Compound	Space group	Case	Method	Average electron effective mass [m_0]
BaSrTi2O6	I4mm	+1.2% biaxial strain in the (001) plane	r²SCAN	0.65
NaLiSb2F12	R-3m	+1.6% biaxial strain in the (10-10) plane	RPBE	1.16